FrAuSiS₃ (C2/m), at T = 300 K / r²SCAN+rVV10 / κ_L along a in a single 100 nm grain 0.55 W m-1 K-1 / grain-interior phonon thermal conductivity parallel to b at 100 nm grain size 0.56 W m-1 K-1 / c-axis lattice thermal conductivity of a single 100 nm grain 0.89 W m-1 K-1
Y₅Ru₂O₁₂ (C2/m), at T = 600 K / r2SCAN meta-GGA / κ_L along a in a single 100 nm grain 3.4 W m-1 K-1 / grain-interior phonon thermal conductivity parallel to b at 100 nm grain size 5.2 W m-1 K-1 / c-axis lattice thermal conductivity of a single 100 nm grain 2.9 W m-1 K-1
ZrF₄ (P1̄), at T = 300 K / r2SCAN meta-GGA / κ_L along a in a single 100 nm grain 2.8 W m-1 K-1 / grain-interior phonon thermal conductivity parallel to b at 100 nm grain size 3.0 W m-1 K-1 / c-axis lattice thermal conductivity of a single 100 nm grain 2.3 W m-1 K-1
Rb2CoSe2 (Ibam), at 300 K / r²SCAN+rVV10 / κ_L along a in a single 100 nm grain 0.74 W m-1 K-1 / grain-interior phonon thermal conductivity parallel to b at 100 nm grain size 0.67 W m-1 K-1 / c-axis lattice thermal conductivity of a single 100 nm grain 1.4 W m-1 K-1